AlN(0001) surface terminated by NH2 on three quarters of the top Al and by NH3 on the remaining quarter, reaction N-H* + MoOF4 → N-MoF4(OH)*, 1.00 nm² surface unit cell / r2SCAN+rVV10 (remark: this method missed its lab check on barriers; a lower path may exist; includes a surface proton's move; other bonds change too; the polar slab has an unscreened field) / reaction barrier from the adsorbed state: 0.80 eV
amorphous In-Zn oxide (In:Zn = 1:1), 36 Zn atoms, defect-free, quenched sample 3 / r²SCAN (remark: such values missed their lab check; a learned potential made the glass) / overall mean magnitude of the ⁶⁷Zn NMR quadrupolar coupling C_Q: 18.9 MHz / mean absolute ⁶⁷Zn C_Q of the 26 ZnO4 sites: 20.3 MHz / mean absolute ⁶⁷Zn C_Q of the 10 ZnO5 sites: 15.5 MHz
BaAu2Sb2 (space group P2_1/m), relaxed using the r2SCAN functional, b the shortest axis and c the longest / HSE06 (remark: without dispersion, so weakly bound layers or chains may lie too far apart) / resistivity × mean free path (constant MFP, based on direction-averaged conductivity): 23.5 ×10⁻¹⁶ Ω m²
aqueous cleavage of the Si-N bond of Si(NHSiH3)2F-NHSiH3 (a cluster model of silicon nitride) by NH2OH (by its O), associative pathway, 3 additional explicit waters, etchant concentration 1 mol/L / ωB97M-V/C-PCM//B3LYP-D4 (remark: this method missed its lab check; the change with temperature is unreliable; ωB97M-V's Si-N barriers are far below those from measured etch rates) / log10 k (Eyring, per bond, k in s⁻¹, 80 °C, 1 M etchant): 0.0